We ran PBEsol on rescaled r²SCAN geometries on cleavage through a sheet of N on Si sites in the (001) plane of MoSi2 [I4/mmm] (C11b structure, 2.44 N per nm² or 1 per 4 primitive cells of the plane, neutral cell, cut between atomic planes 1.33 Å apart, with Si outermost on both sides) (remark: not checked against measurements) and found that its W_sep(with N) − W_sep(pure) per N atom for rigid cleavage is -2.48 eV, its maximum traction under rigid separation (estimated at the r2SCAN peak-traction opening) is 30.3 GPa and its relative change in peak traction compared with the pure crystal, estimated at the r2SCAN peak opening is -15.5 %.